First-principles data

crystal; method; remark; closest Ta separation at the diffusion saddle point (lowest-barrier hop) [Å]; height h at the TS of the most favorable hop, above the top atom of the clean surface [Å]; Bader charge at the transition state of the lowest-barrier hop [e]; adatom spin moment magnitude (Hirshfeld) at the lowest-barrier hopping saddle point [μB]
Cu monomer on Ta(110) with a quarter of the first-layer atoms replaced by W; r²SCAN+rVV10; the added element's arrangement is assumed; 2.50; 1.99; -0.38; 0.00